hexagonal WN [No. 187], (11$\bar{2}$0) facet, slab thickness = 5.7 Å | PBEsol | γ$_{surf}$ 2.0 J m⁻²
FeB-type TiSi, (100) facet, slab thickness = 12.9 Å | PET-MAD-S 1.6 (machine-learned potential) | γ$_{surf}$ 2.7 J m⁻²
TiMoN [I41md], (110) surface, 4.4 Å film | PBEsol | γ$_{surf}$ 3.0 J m⁻²
Pt2Mo-type VNi$_2$ [No. 71], (001) facet, slab thickness = 3.8 Å | PBE (remark: doubtful: it includes the strain energy of another functional's geometry) | γ$_{surf}$ 2.7 J m⁻²
NbW2Mo [Cmm2], (010) surface, 9.0 Å film | revPBE (remark: doubtful: it includes the strain energy of another functional's geometry) | γ$_{surf}$ 2.8 J m⁻²
B2 RhAl [Pm-3m], (110) surface, 6.4 Å film | PET-OMAD-S (machine-learned potential) | γ$_{surf}$ 1.9 J m⁻²
double perovskite Ba$_2$YTaO$_6$ [No. 225], (110) facet, slab thickness = 8.9 Å | PBE (remark: doubtful: it includes the strain energy of another functional's geometry) | γ$_{surf}$ 1.4 J m⁻²
TiTaNbC$_3$ [No. 44], (010) facet, slab thickness = 8.8 Å | r2SCAN (remark: doubtful: it includes the strain energy of another functional's geometry) | γ$_{surf}$ 1.6 J m⁻²
V4GaS8 [F-43m], (001) surface, 9.8 Å film | MACE-MPA-0 (machine-learned potential) | γ$_{surf}$ 0.3 J m⁻²
Ta$_2$WSi$_6$ [No. 21], (001) facet, slab thickness = 6.5 Å | r2SCAN (remark: doubtful: it includes the strain energy of another functional's geometry) | γ$_{surf}$ 2.4 J m⁻²
SnSiO$_4$ [No. 7], (010) facet, slab thickness = 10.7 Å | LAK (remark: doubtful: it includes the strain energy of another functional's geometry) | γ$_{surf}$ 0.9 J m⁻²
NaBaBi [No. 189], (10$\bar{1}$0) facet, slab thickness = 14.8 Å | PET-OMat-S+D3(BJ) (machine-learned potential) | γ$_{surf}$ 0.6 J m⁻²
TaNbAs$_4$ [No. 8], (010) facet, slab thickness = 10.1 Å | MACE-MPA-0 (machine-learned potential) | γ$_{surf}$ 1.6 J m⁻²
AuGaPAs [No. 160], (11$\bar{2}$0) facet, slab thickness = 3.9 Å | PET-OMAD-S (machine-learned potential) | γ$_{surf}$ 0.6 J m⁻²
MgCdS$_2$ [No. 156], (11$\bar{2}$0) facet, slab thickness = 8.1 Å | r2SCAN+rVV10 | γ$_{surf}$ 0.6 J m⁻²
SrBaH$_4$ [No. 123], (101) facet, slab thickness = 3.5 Å | PBEsol (remark: doubtful: it includes the strain energy of another functional's geometry) | γ$_{surf}$ 0.4 J m⁻²